Within r2SCAN+rVV10, Fm-3m Au(110) on Cmc21 BaMgF4(010) (remark: this method failed a lab check: work of separation) is found to have a work of separation per unit area of 0.47 J/m^2.

a Pd (100) contact to SnS₂ monolayer was studied in r2SCAN+rVV10, where its W_ad (unrelaxed) equals 2.034 J/m^2, its vertical separation d_z at the interface equals 1.938 Å, its work function Φ of the contact equals 5.150 eV and its ΔE_vac on adding the sheet equals 0.154 eV.

Within r2SCAN+rVV10, NiAl (110)/N-ended TaN (10−12) (tungsten carbide structure) is found to have an interface separation energy of 2.05 J/m^2, a work of adhesion (lesser of the work of separation and twice the metal surface energy) of 2.05 J/m^2, a contact angle θ of 88 ° and a film–substrate separation of 1.35 Å.

Ti₅Te₄ (100) deposited on MgTe₂O₅ (001) was studied in r2SCAN+rVV10, where its minimum distance across the interface d_min equals 1.89 Å and its dipole potential step across the interface equals 0.87 eV.